DFT results

Crystal; Symmetry; experiment; Theory; Result
Bi2Ti2O7; No. 76; Bi2Ti2O7 (Fd-3m): band gap = 3.0 eV; r2SCANh; calculated energy gap 3.76 eV
Cd2Si3Se7S; No. 8; -; ensemble Monte Carlo (on r2SCAN's valleys corrected by HSE06); electron v_d (100 kV/cm) 0.58 10⁷ cm/s